DFT results

At the DFT (r2SCAN) level, the Rh_Hf defect in monoclinic HfO2 (N↑ − N↓ equivalent to 2 μB at q = +1 and 1 μB at q = 0) (remark: the spin is unsure; the host also self-traps holes; such energies were too low in their lab check) shows a Franck-Condon photoionization energy for hole release from charge +1 of 1.20 eV.